| Formula | Symmetry | System | Theory | Remark | Result |
|---|---|---|---|---|---|
| Ga$_{5}$AlP$_{2}$As$_{4}$ | R3, no. 146 | uniaxial ε_[1$\bar{1}$00] = +3.6%, ε$_{⊥}$ = 0 | GFN1-xTB (tight binding) | - | energy relative to the unstrained structure 9.154 meV per atom; uniaxial stress (+ tensile, − compressive) 3.442 GPa |
| SiSO | I2$_{1}$2$_{1}$2$_{1}$, no. 24 | - | DFT-PBEsol | - | average volume per atom 18.3 Å³/atom |
| Sc$_{4}$C$_{2}$SbP | P$\bar{6}$m2, no. 187 | - | DFT-PBEsol | - | D(E) averaged from about 0.2 eV below to about 0.2 eV above E$_{F}$ 0.292 states/eV per atom; VRH shear modulus G 55.08 GPa; Hill-averaged Young's modulus 141.8 GPa; elastic constant C$_{11}$ 170.3 GPa; elastic constant C$_{12}$ 97.97 GPa; elastic constant C$_{13}$ 61.19 GPa |
| rubidium yttrium cesium sulfide (RbY$_{2}$CsS$_{4}$) | P$\bar{6}$m2, no. 187 | - | DFT-r2SCAN | - | electron effective mass 0.55 mₑ |
| CaLiYIn intermetallic | F$\bar{4}$3m, no. 216 | at the lattice parameters of CaLiScIn | DFT-PBEsol | without LO-TO splitting | top zone-centre optical mode 296 cm^-1 |
| SrNiH6 | R-3m | - | DFT-PBEsol | without LO-TO splitting | top zone-centre optical mode 1991 cm^-1 |
| stannous bromide (SnBr$_{2}$) | C2/m, no. 12 | -0.75% [100] uniaxial strain | r2SCAN+rVV10 | - | maximum first-shell Sn–neighbour separation r$_{max}$ 3.040 Å |
| HfZr2 | P6/mmm | - | r2SCAN+SOC | - | average volume per atom 22.6 Å³/atom |
| Al$_{2}$Se$_{2}$Te | Immm, no. 71 | - | PET-OMAD-S (machine-learned potential) | - | formation enthalpy -0.57 eV/atom |
| GaAl$_{3}$P$_{3}$Sb | Cm, no. 8 | P = 2 GPa | DFT-r2SCAN | - | wavenumber of the lowest-lying optical phonon at the Brillouin zone centre (negative if imaginary) 63.45 cm^-1 |
| Tl2AgRhH6 | P-3m1 | - | OFR2 | - | average volume per atom 13.5 Å³/atom |
| β1-Cu$_{3}$Al | Fm$\bar{3}$m, no. 225 | - | DFT (LDA) | - | D(E) averaged from about 0.2 eV below to about 0.2 eV above E$_{F}$ 0.260 states/eV per atom; average v$_{F}$ 11.87 10⁵ m/s |
| AlB$_{3}$N$_{4}$ | P$\bar{4}$m2, no. 115 | +1.5% [110] uniaxial strain | DFT-r2SCAN | - | theoretical band gap E$_{g}$ 3.84 eV |
| ScZn$_{2}$SbS$_{6}$ | R3, no. 146 | - | MACE-MPA-0 (machine-learned potential) | - | bulk modulus K 74 GPa |
| Mg$_{4}$HgS$_{2}$Se$_{3}$ | R3m, no. 160 | sheared by +1.2% between the [11$\bar{2}$0] and [0001] axes | DFT-PBEsol | - | wavenumber of the lowest-lying optical phonon at the Brillouin zone centre (negative if imaginary) 21.65 cm^-1 |
| silver copper aluminum sulfide (AgCuAl$_{2}$S$_{4}$) | I$\bar{4}$2m, no. 121 | - | r2SCAN+rVV10 | - | hole eff. mass (directional harmonic avg.) 0.689 mₑ |